formula & case & theory & remark & reaction energy for separately adsorbed reactants and products [eV] \\
\hline
HCOOH(ads) → HCOO(ads) + H(ads) on Ru(0001) at an O precoverage of 9.8 nm⁻² & 1.02 nm² cell & rev-vdW-DF2 & not checked against measurements & -0.35 \\